Simulation summary

ordered PbS$_{0.6}$Te$_{0.4}$(010) [R$\bar{3}$m], 6.5 Å slab | PBEsol | calculated band gap: 0.00 eV
Cs2YbBr3Cl [Immm] | DD-r²SCANH (remark: 4f levels left out) | calculated band gap: 7.44 eV